1. FeSi-type osmium monosilicide in #198, (001) facet, 12.0 Å film: PBE mean distance to the nearest neighbour 2.384 Å, distance between the film's outermost nuclei 10.82 Å, shortest distance between two atoms 2.315 Å
2. tetragonal sodium zinc antimonide in #129, (100) facet, 4.4 Å film: PBEsol mean distance to the nearest neighbour 2.757 Å, distance between the film's outermost nuclei 2.328 Å, shortest distance between two atoms 2.632 Å